PBE gives W$_4$S$_5$Se$_3$ (space group P3m1, #156) (-1% biaxial strain parallel to (0001)) a calculated E$_g$^dir of 1.370 eV.
LDA predicts that KLiNb2Se4 (space group P-3m1) (+1% uniaxial strain along [11-20]) has a calculated E$_g$^dir of 1.277 eV.
GW (G0W0 from PBE) gives Sc2O2Se (space group I4/mmm) (at 9 GPa) a calculated E$_g$^dir of 3.553 eV.
LAK gives InAlO$_3$ (space group R3c, #161) a calculated E$_g$^dir of 3.630 eV.
PBEsol predicts that Bi4Te2Se (space group R-3m) (remark: doubtful: the gap is so narrow that the bands may be crossed or inverted) has a calculated E$_g$^dir of 0.017 eV.
HSE06@PBE gives Mg$_6$S$_5$Se (space group P3m1, #156) a calculated E$_g$^dir of 3.716 eV.
PBEsol+U predicts that TiSe$_2$O$_6$ (space group P2$_1$/c, #14) has a calculated E$_g$^dir of 2.934 eV.
rev-vdW-DF2 gives Ge4SSe2Te (space group Pm) (+2.4% uniaxial strain along [100]) (remark: doubtful: the k-points may have missed a band edge, or a crossing of bands) a calculated E$_g$^dir of 0.813 eV.